Simulation summary

compound & symmetry & method & R(450 nm) [%] & R(550 nm) [%] & R(633 nm) [%] & R(650 nm) [%] \\
\hline
LaRh3Pt2 & P6/mmm & r2SCAN & 59 & 62 & 67 & 67 \\